Calculated properties

| compound | space group | method | formation energy per atom [eV/atom] |
|---|---|---|---|
| BaTiS3 | C2221 | r2SCAN+rVV10 | -1.97 |